Computed values

With r2SCAN, we obtain for ScZr₂NbO [P4/mmm, tetragonal] an absorption cross section per unit volume of a small sphere in water from 400 to 700 nm of 16 μm²/μm³ and an absorption cross section per unit volume of a small sphere in water from 700 to 1350 nm of 4.5 μm²/μm³.